DFT results

CH2 adsorbed on Ru(10-15) precovered with 7.4 CH3 per nm², 1.35 nm² cell by rev-vdW-DF2 (remark: this method missed its lab check on clean surfaces) → E_form using CH₄ gas and H₂ gas as references 0.95 eV, change in adsorption energy relative to the clean surface (positive = weaker binding) 0.60 eV
CHOH adsorbate on Ir(211) precovered with acetylacetonate (acac) at an areal density of 1.6 nm⁻², 1.82 nm² cell, acac: acetylacetonate by RPBE//rev-vdW-DF2 (remark: the same calculation in rev-vdW-DF2 missed its lab check on clean surfaces; the layer has a lower arrangement that the search missed; the search may have missed a lower arrangement of the layer) → reaction energy to form it from the gases CH₄, H₂O and H₂ 1.13 eV
near-interface Hf_Ga in an a-HfO₂/a-InGa₃Zn₂O₈ stack, 6.2 Å into the amorphous InGa3Zn2O8 from interface 1, at a site bonded to 5 O, Fermi level at the VBM of amorphous InGa3Zn2O8, against hcp Hf and α-Ga by r²SCAN (remark: one site in one model; not checked against measurements) → E_f (q = +1) -6.27 eV
H adatom on H-precovered (4.8 per nm²), Si-terminated tetragonal MoSi₂(112), simulation cell of 1.65 nm² in the surface plane by rev-vdW-DF2 (remark: this method missed its lab check on clean surfaces) → formation energy E_f with respect to gaseous H₂ -0.27 eV
Mo(NH3)P(PF3)4 adsorbed on Mo/N-terminated β-Mo2N(001) by r²SCAN+rVV10//rev-vdW-DF2 (remark: the same calculation in rev-vdW-DF2 missed its lab check) → formation energy E_f with respect to solid molybdenum and gaseous HF, PH₃, NH₃ and H₂ -13.53 eV
surface-bound CH₃CHCH₃ on aluminum-terminated NiAl(100) by RPBE//rev-vdW-DF2 (remark: the same calculation in rev-vdW-DF2 missed its lab check) → E_form using CH₄ gas and H₂ gas as references 1.92 eV
interstitial O₂ molecule in amorphous In-Ga-Zn oxide (In:Ga:Zn = 4:2:3), at a site beside a void where it rests at charge 0 as a triplet O2 molecule, with O bonded to Zn at 2.32 Å, Zn at 2.37 Å, and O bonded to Zn at 2.23 Å, Fermi level at the conduction band minimum, against O2 gas by HISS (remark: a learned potential made the glass; not checked against measurements, and a related check on crystals missed; without dispersion; one site in one model; includes a lasting rearrangement of the glass) → E_f (q = -1) 0.20 eV
interstitial H near the Ge(001)/HfO₂ interface, 1.2 Å into the Ge from interface 2, the lower (001) face of Ge against HfO2, bonded to 1 O at charge +1, bonded to 1 O at charge -1, Fermi level at the VBM of Ge, against H2 molecules by HSE (remark: one site in one model; includes a wider rearrangement of the stack; not checked against measurements) → E_f (q = 0) 0.71 eV